Calculated properties

r2SCAN on HSE06 geometries gives aluminum-site silicon next to aluminum-site yttrium (Si(Al)–Y(Al)) in alpha-alumina (No. 167) (charge 0, spin 1/2, about C3 symmetry, nucleus: Al with 6 O at 1.77 to 2.11 Å, 2.91 Å from the atom with the most spin, mean of 3 alike) (remark: this charge is never the stable one; the isotropic part lacks core polarization) an a_iso(²⁷Al) of -3.82 MHz and a b(²⁷Al) = (A∥ − A_iso)/2 of 0.56 MHz.

LC-ωPBE-D3(BJ)/SMD//B3LYP-D4 gives wet-etch acid hydrolysis of the Si-O bond of Si(CH₂CH₂CF₃)(OH)₂-OSiH₃ by H₃O⁺ in water (cluster model of a low-κ film or silane monolayer) (3 additional explicit water molecules, 1 M etchant, associative mechanism) (remark: this method missed its lab check; probably too high, as the hydronium must stay beside the bond) a ΔGRC relative to isolated reactants (T = 25 °C) of 44.4 kJ/mol, a ΔG_TS1 vs. isolated reactants (Si–O bond making plus 2 H transfers, T = 25 °C) of 95.2 kJ/mol, a Gibbs energy of the addition intermediate at 25 °C measured from the isolated reactants of 82.2 kJ/mol, a ΔG(separated reactants → TS2) for Si–O bond cleavage with transfer of hydrogen at 25 °C of 97.9 kJ/mol and a Gibbs energy ΔG of the post-reactive complex relative to the reactants at infinite separation (25 °C) of 56.5 kJ/mol.

r2SCAN gives an O atom (bonded to 2 Ga and 1 Zn; 3.24 Å from the defect) at an O vacancy holding one H (charge +1; as H on metal; the missing O was bonded to 1 Ga and 3 Zn; nearest metals Zn at 1.6 Å, Ga at 2.3 Å, Zn at 2.5 Å, Ga at 3.0 Å and Zn at 3.2 Å) in amorphous In-Ga-Zn oxide (In:Ga:Zn = 1:3:6) (remark: not checked against measurements; a learned potential made the glass; without the cell's charged background, about 0.2 eV higher per unit of positive charge; with the core hole its sign may differ) an initial-state O 1s core-level binding energy shift relative to the O average in the defect-free film of 0.08 eV and an initial-state O 1s core-level binding energy shift relative to the same atom in the defect-free structure of 0.22 eV.

LC-ωPBE-D3(BJ)/SMD//B3LYP-D4 predicts that the acetic-acid-mediated cleavage of the Si-N bond of Si(NHSiH₃)₂F-NHSiH₃ in water (cluster model of silicon nitride) (1 M etchant, 3 more waters treated explicitly, associative channel, distinct from the lowest-lying path found) (remark: this method missed its lab check; ωB97M-V's Si-N barriers are far below those from measured etch rates) has a ΔG‡(25 °C, largest rise from reactants or any earlier minimum) of 57.2 kJ/mol.

PBEsol + harmonic transition-state theory on rescaled r2SCAN geometries and vibrations gives sulfur interstitial migration in trimolybdenum silicide (No. 223) (remark: not checked against measurements; most of the impurity would be trapped at vacancies, so a measured diffusivity would be lower) a log10 of the diffusion coefficient in m²/s at 100 °C of -10.6, a log10 of the diffusion coefficient in m²/s at 400 °C of -8.8, a log10 of the diffusion coefficient in m²/s at 800 °C of -8.0, an effective activation energy of diffusivity, −kB d(ln D)/d(1/T), at 400 °C of 0.30 eV and a base-10 logarithm of the Arrhenius prefactor for diffusion in m²/s at 400 °C of -6.6.

r2SCAN with a full core hole gives an O atom (of a hydroxyl; neighbours Ga at 2.04 Å (which has 5 O), Zn at 2.17 Å (6 O), In at 2.36 Å (5 O); H at 0.972 Å; 0.97 Å from the defect) at interstitial H (charge +1; as a hydroxyl; nearest metals Ga at 2.5 Å, In at 2.5 Å, Ga at 2.8 Å, Zn at 2.9 Å and In at 2.9 Å) in amorphous In-Ga-Zn oxide (In:Ga:Zn = 2:1:3) (1 eV broadening, energy scale calibrated to ZnO's measured peak) (remark: such values missed their lab check; a learned potential made the glass) an O K-edge onset energy (σ = 0.25 Mb) of 533.45 eV, an intensity-weighted mean energy of the O K-edge absorption (528–548 eV) of 539.25 eV, an energy of the 1st of 3 peaks in the oxygen K-edge X-ray absorption spectrum of 534.9 eV, an O K-edge absorption peak energy (2nd of 3 peaks) of 537.0 eV and an O K-edge XAS peak energy E_peak (3rd of 3) of 540.6 eV.

r2SCAN gives silicon-site boron next to silicon-site magnesium (B(Si)–Mg(Si)) in 4H-silicon carbide (No. 186) (4H polytype, charge -2, C1 symmetry, local vibrational mode: the 2nd highest of 3, in a phonon gap) (remark: its lab check passed, but had no case like this) a harmonic vibrational frequency shift on substituting ¹⁰B for the defect's ¹¹B of 4.4 cm-1.

ωB97M-V/SMD//B3LYP-D4 gives INT2 of the aqueous acid hydrolysis of the Si–N bond in the Si(NH₂)₃–NH₂ silicon nitride model cluster with H₃O⁺ (1 further explicit water, etchant at 1 mol/L, associative path; at this point: adduct) a Wiberg index of the scissile Si–N bond to the leaving group of 0.44, an IAO charge on the central Si atom of 1.75 e, a leaving-nitrogen IAO charge of -0.77 e and a Si-O Wiberg bond order (new bond) of 0.70.

LDA on r2SCAN+rVV10 geometries gives brookite TiO₂(001) (Pbca, free-standing slab, 6 cation layers) (9.2 × 5.4 × 5.1 Å cell setting, each surface with 1 × (2 N in place of 3 O) per 50 Å² cell) (remark: not checked against measurements; these methods wrongly put other TiO2 phases below rutile) an energy of formation from bulk rutile (P42/mnm), free NH₃ and free H₂O at 0 K of 662.8 meV per cation and a total energy of the uncleaved crystal relative to that of bulk rutile (space group P42/mnm) of -31.7 meV per cation.

PBEsol on r2SCAN geometries predicts that titanium-site chromium (Cr(Ti)) in titanium carbide (No. 225) (remark: not checked against measurements) has a solution energy of Cr relative to bulk Cr and bulk Ti of 2.08 eV.

r2SCAN with a full core hole predicts that an O atom (neighbours Zn at 2.00 Å (which has 4 O), In at 2.14 Å (6 O), In at 2.18 Å (6 O), In at 2.18 Å (5 O)) in amorphous indium gallium zinc oxide with an atomic ratio of In:Ga:Zn = 4:1:1 (undefected host, quenched structure no. 5, broadening width 1 eV, energies corrected to reproduce the experimental peak in ZnO) (remark: such values missed their lab check; a learned potential made the glass) has an O K-edge onset energy (σ = 0.25 Mb) of 531.46 eV, an intensity-weighted mean energy of the O K-edge absorption (528–548 eV) of 538.69 eV, an energy of the 1st of 3 peaks in the oxygen K-edge X-ray absorption spectrum of 533.2 eV, an O K-edge absorption peak energy (2nd of 3 peaks) of 535.8 eV and an O K-edge XAS peak energy E_peak (3rd of 3) of 539.2 eV.

scalar-relativistic CCSD(T) gives a free pair of neutral rhenium and iridium atoms (zero of energy at infinitely separated atoms, lowest electronic state obtained) (remark: not checked against measurements; lacks spin-orbit coupling, which matters here; less sure, as one determinant describes the pair poorly) an interatomic potential energy U(r) at r = 1.3 Å of 64.48 eV and an interatomic potential energy U(r) at r = 2 Å of -2.348 eV.

r2SCAN+rVV10 gives germanium-site tungsten (W(Ge)) in Ge₄SeS₃ (No. 2) (chemically ordered alloy, 2i site, 3 S neighbors, mean bond length 2.44 Å) (remark: the spin is unsure) an on-site magnetic moment of W in the -1 charge state, integrated over the PAW sphere of 0.83 μB.

B2GP-PLYP-D3(BJ)//ωB97X-D3(BJ) predicts that the gas-phase dissociative electron attachment e⁻ + Sc(NMe2)2(OH) → Sc(NMe2)(OH)⁻ + NMe2 (remark: not checked against measurements) has a thermochemical threshold Eth(0 K) of 3.15 eV.

r2SCAN with a full core hole gives an O atom (neighbours Ga at 1.88 Å (which has 4 O), Ga at 2.15 Å (6 O), In at 2.18 Å (6 O), In at 2.38 Å (6 O)) in amorphous In-Ga oxide (In:Ga = 3:1) (defect-free, quenched sample 5, 1 eV broadening, energy scale calibrated to ZnO's measured peak) (remark: such values missed their lab check; a learned potential made the glass) an O K-edge onset energy (σ = 0.25 Mb) of 532.08 eV, an intensity-weighted mean energy of the O K-edge absorption (528–548 eV) of 538.28 eV, an energy of the 1st of 3 peaks in the oxygen K-edge X-ray absorption spectrum of 534.7 eV, an O K-edge absorption peak energy (2nd of 3 peaks) of 538.4 eV and an O K-edge XAS peak energy E_peak (3rd of 3) of 541.0 eV.

HSE06 on r2SCAN geometries gives an O atom (bonded to 2 Ga and 2 Zn at 1.88 to 2.12 Å) in a-GaZnO (Ga:Zn = 1:1) (pristine, quenched model 4) (remark: such values missed their lab check; a learned potential made the glass) an oxygen-17 quadrupolar coupling C_Q of 3.72 MHz.

LAK on r2SCAN geometries predicts that a Zn atom (bonded to 4 O; 3.43 Å from the defect) at interstitial H (charge -1; as H on metal; nearest metals Zn at 1.6 Å, Zn at 1.7 Å, Zn at 2.0 Å, Zn at 2.7 Å and Zn at 3.4 Å) in a-GaZnO (Ga:Zn = 1:2) (remark: such values missed their lab check; a learned potential made the glass; usually not the lowest form at this charge) has a ⁶⁷Zn quadrupolar coupling constant C_Q of 21.0 MHz.

r2SCAN+rVV10 with HSE06 band edges predicts that a manganese interstitial defect (Mnᵢ) in cristobalite-like germanium diselenide (No. 122) (dopant-favourable growth limit, μ_Mn − μ_Mn(elemental) = -1.57 eV) (remark: a lower state may be missing; not checked against measurements) has a defect formation energy with EF halfway between the VBM and CBM of 1.41 eV.

LAK ΔSCF on r2SCAN geometries gives an N atom (bonded to 3 Ta at 2.06 to 2.68 Å and 2 Hf at 2.10 to 2.15 Å; 0.8 Å from the defect's centre; 1.5 Å into the monoclinic HfO2(001) from the electrode's outer plane) at an O vacancy (1.9 Å into the monoclinic HfO2(001) from the electrode's outer plane) in a stack of monoclinic-phase HfO₂(001) capacitor with TaN(001) electrodes (remark: atoms' shifts narrowly missed their lab check; one small model of the interface; the stack has a lower, rebuilt form; atoms move off their sites) a N 1s core-electron binding energy (CEBE) from the Fermi level, with one-line calibration to experiment of 396.96 eV and a ΔBE of N 1s (reference: mean line inside the electrode, defect absent) of -0.67 eV.

r2SCAN+rVV10 predicts that the etch step (*Ge)GeH3 + H2O(g) → *GeH + GeH3(OH)(g) (H2O breaking the last Ge-Ge back bond) on H-terminated Ge(111) (one H per surface Ge atom) (supercell cross-section 1.25 nm²) (remark: not checked against measurements) has a pre-reaction adsorption energy (negative = favorable) of -0.14 eV, a relative energy of the separated products (separated reactants = 0) of 0.50 eV, a relative energy of the adsorbed product state (separated reactants = 0) of 0.27 eV and a desorption energy of the gas-phase product of 0.23 eV.

r2SCAN gives oxygen-site nitrogen next to hafnium-site strontium (N(O)–Sr(Hf)) in HZO (No. 7) (ordered alloy, lowest-energy configuration for each charge state) (remark: not checked against measurements) an Ω_rel for q = +2 with EF at the valence-band maximum of 18.0 Å^3 and an Ω_rel for q = +2 with EF at the conduction-band minimum of 22.1 Å^3.

LDA on r2SCAN+rVV10 geometries gives a short-circuited TaN(111)/Al₀.₈₆B₀.₁₄N(0001)/TaN(111) capacitor with a wurtzite film and Ta-terminated electrodes (monodomain film with 8 cation planes, chemically ordered with the minority cation in zigzag chains, lattice mismatch taken up by straining the rocksalt TaN) (remark: not checked against measurements; an interface reacted) an out-of-plane internal field E_int in the film (positive if parallel to the polarization) of 0.4 MV/cm.

r2SCAN+rVV10//rev-vdW-DF2 predicts that surface-bound Si(CH₃)(OC(CH₃)(CHC(CH₃)(O))) on Pt(111) (remark: the same calculation in rev-vdW-DF2 missed its lab check) has an E_f (vs. CH₄(g), SiH₄(g), H₂O(g), H₂(g)) of 1.95 eV.

DD-r2SCAN gives lanthanum-site titanium (Ti(La)) in hexagonal lanthanum oxide (No. 164) (total magnetic moment 1 μB for q = 0 and 0 μB for q = -1, metastable configuration at q = 0) (remark: the spin is unsure; a lower electronic state was found; such values missed their lab check) a Franck–Condon relaxation energy in charge state 0 after a vertical transition from charge state -1 of 1.19 eV and a Franck–Condon relaxation energy in charge state -1 after a vertical transition from charge state 0 of 1.56 eV.

detailed balance with unit sticking on optB88-vdW//rev-vdW-DF2 gives Ni(dmap)2 adsorbed on Ni/Si-terminated NiSi(111) (dmap: 1-dimethylamino-2-propoxide) (remark: the same calculation in rev-vdW-DF2 missed its lab check on binding energies; some starts fell apart, so it may be short-lived) a base-10 logarithm of the desorption rate constant in s⁻¹ at 200 °C of -33.7, a base-10 logarithm of the desorption rate constant in s⁻¹ at 300 °C of -24.8 and a base-10 logarithm of the desorption rate constant in s⁻¹ at 400 °C of -18.6.

HSE06 on r2SCAN geometries gives an O atom (neighbours Ga at 1.86 Å (which has 4 O), In at 2.20 Å (6 O), In at 2.30 Å (3 O), In at 2.56 Å (6 O); 5.27 Å from the defect) at an O vacancy holding one H (charge 0; as H on metal; the missing O was bonded to 3 In and 1 Ga; nearest metals Ga at 2.1 Å, In at 2.5 Å, In at 2.7 Å, In at 3.2 Å and In at 3.2 Å) in a-InGaO (In:Ga = 1:1) (remark: not checked against measurements; a learned potential made the glass; this form is never the stable one in HSE06) a Fermi contact coupling A_iso of ¹⁷O of -46.2 MHz, a smallest-magnitude principal component of the oxygen-17 hyperfine interaction of -36.1 MHz, a ¹⁷O hyperfine principal value (intermediate in magnitude) of -36.4 MHz and a principal ¹⁷O hyperfine coupling constant of largest magnitude of -66.3 MHz.

optB88-vdW//rev-vdW-DF2 gives the surface step WCl₆* + Si* → WCl₅* + SiCl* on the Si-terminated tetragonal WSi₂(112) surface carrying 14.5 preadsorbed Si per nm² (cell cross-section 1.24 nm^2) (remark: this method puts whole depositions too far uphill; the layer rearranges into a lower form than its reference; an adsorbed state may be short-lived; the surface itself rearranges; the search may have missed a lower arrangement of the layer) a reaction energy with each species adsorbed separately of -1.40 eV.

HSE06 gives Al on Si's site next to F on O's site in HfSiO4 (I41/amd) (charge +1, spin 1/2, about C1 symmetry, nucleus: O with 1 Si at 1.63 Å and 2 Hf at 2.13 to 2.27 Å, 2.77 Å from the atom with the most spin) an integrated p spin density inside the atomic PAW sphere of 0.023 electrons.

PBEsol with a finer k-mesh on r2SCAN+rVV10 geometries gives a short-circuited capacitor of orthorhombic Pca2_1 Hf₀.₅Zr₀.₅O₂(001) with ZrN(001) electrodes (8 cation planes thick, ordered alloy, rock-salt ZrN strained to fit the film, abrupt single-domain model, polarization counted from cubic fluorite, polarized from bottom to top, with one O moved from the film's outermost layer into the electrode at the bottom interface, one per 53 Å², neutral cell) (remark: the same calculation in r2SCAN+rVV10 missed its lab check; the defect may be spread over several sites; includes a slide or shear of the stack; includes the electrode's rearranging) an E(O moved into electrode) − E(O on its original site) of 3.38 eV.

r2SCAN+rVV10 predicts that the reaction Si-O + HCl → Si-Cl + H-O of one molecule with one Si-O bond in borosilicate glass with four B to 15 Si (modelled as Si30B8O72) (at one 1.62 Å bond picked as typical, with the attacked Si bonded to 4 O, and the leaving O to 2 Si at an angle of 151° to the bond) (remark: the glass is a bond-switching model) has a zero-point energy correction to the pre-reaction complex energy (relative to the free gas and the empty glass) of 0.05 eV and a zero-point vibrational energy correction to the reaction energy (isolated molecule and bare glass as reactants) of 0.15 eV.

RPBE//r2SCAN+rVV10 gives the reaction HF(g) → HF(surface, split or whole) on HF/hydroxylated m-ZrO₂(001), θ(HF) = 7.5 nm⁻², bridging OH before adsorption 7.5 nm⁻² (1.07 nm^2 surface supercell) (remark: not checked against measurements; a rebuilt layer, which a real surface needn't reach) a mean reaction energy between zero coverage and this coverage of -0.72 eV and a mean reaction energy between 5.6 nm⁻² and this coverage of -0.62 eV.

r2SCAN ΔSCF on HSE06 geometries gives an O atom (bonded to 2 Al at 1.77 to 1.79 Å and 1 In at 2.09 Å; bonded to the added In; 0.1 Å into the amorphous Al2O3 from the interface) at In on Al's site (charge 0; 0.9 Å into the amorphous Al2O3 from the interface) in a stack of amorphous Al₂O₃/amorphous InGaZn₄O₇ heterostructure (remark: atoms' shifts narrowly missed their lab check; one small model of the interface) an O 1s chemical shift relative to the same atom in the absence of the defect of -0.44 eV.